Computed values

* β-Si3N4 (P63/m), interstitial Ta, charge -2, spin 1/2, about C1 symmetry: r²SCAN on HSE06 geometries (remark: a lower, rearranged state exists) combined contribution of all nitrogen atoms to the net spin magnetisation 0.18 electrons, combined contribution of all silicon atoms to the net spin magnetisation 0.06 electrons, combined contribution of all tantalum atoms to the net spin magnetisation 0.76 electrons